First-principles data

aminated m-HfO2(001) (3.8 μ-NH2 nm⁻², 3.8 μ-OH nm⁻²), surface Hf atom (bonded to 5 O, and to O of the adsorbate; 1.2 Å below the adsorbate-free surface's top heavy atom) beside reacted O3 (split into HO2 (with H from the slab, on Hf) and H2NO (with NH2 from the slab, with no bond to the surface)), coverage 0.95 per nm² / PBEsol ΔSCF on r2SCAN+rVV10 geometries (remark: its lab check passed, but had no case like this; the surface is metastable, as it has a lower form; its calibration, in a metal, may not carry over; other products may be lower; less sure for a transition metal in a compound) / Hf 4f7/2 binding energy (referenced to the vacuum level of the adsorbate-free surface, calibrated to one measured line): 20.30 eV